Calculated properties

Task: estimate the DD-PBE0 on HSE06 geometries result for the Mo_{i} defect in corundum (Al2O3) (charge +1, spin 1/2, about Ci symmetry, nucleus: Mo with 6 O at 2.12 to 2.14 Å and 2 Al at 2.26 Å, part of the defect and with the most spin) (remark: transition-metal guests' couplings missed their lab check; the orbital term is left out, and may be large).
Answer: ⁹⁵Mo Fermi-contact hyperfine constant 111 MHz and anisotropic ⁹⁵Mo hyperfine constant b (A∥ = a + 2b) -22.7 MHz

Task: estimate the HSE06 hybrid DFT result for Mo on Zn's site in wurtzite ZnO (P63mc) (charge +2, spin 1, about C3v symmetry, nucleus: Mo with 5 O at 1.91 to 2.19 Å, part of the defect and with the most spin) (remark: transition-metal guests' couplings missed their lab check; the orbital term is left out, and may be large).
Answer: ⁹⁵Mo Fermi-contact hyperfine constant 90.6 MHz and anisotropic ⁹⁵Mo hyperfine constant b (A∥ = a + 2b) -15.7 MHz